Calculated properties

When an In atom (bonded to 6 O; to 5 O without the defect; 2.45 Å from the defect) at interstitial H (charge +1; as a hydroxyl; nearest metals In at 2.4 Å, In at 2.6 Å, Ga at 2.9 Å, Ga at 3.0 Å and Zn at 3.2 Å) in amorphous InGaZnO4 of low density (5.24 g/cm³) is calculated with r2SCAN (remark: such values missed their lab check, which had only other elements; a learned potential made the glass), the QCC C_Q for In-115 is 211 MHz and the quadrupolar asymmetry parameter η_Q is 0.59.